crystal  space group  system  functional  result  observed
monoclinic Mg3Al14O24  Cm, No. 8  -  DFT-r2SCAN  bulk elastic modulus 201 GPa  -
triclinic Na2Cr2O7  P-1, No. 2  F substitutional on O  the study of a defect in HSE06 (with r2SCAN's lattice and size correction)  HSE06 energy separation between the deepest defect level and the nearest band edge 1.57 eV; E_C − E_D of the dopant (HSE06) 2.61 eV  -
α-GeSe  Pnma  -  DFT-HSE06  theoretical VBM–CBM gap 1.4 eV  band gap 1.16 eV (orthorhombic)
ZnIn2SnN4  Pc  -  DFT-HSE06  theoretical minimum direct band gap 1.01 eV; theoretical band-gap energy (incl. SOC) 1.01 eV  -